DFT results

Compound	Symmetry	Theory	Electron DOS mass [m₀]	Lightest principal electron mass [m₀]	Effective electron mass mn* in the direction of largest mass [m₀]	Interband spacing to the next-higher band at the electron band edge [eV]	Valence-band DOS effective mass [m₀]	Smallest principal effective mass of holes [m₀]
GaAl4Sb5O20	Cmmm	r²SCAN	0.31	0.27	0.41	0.95	1.47	1.07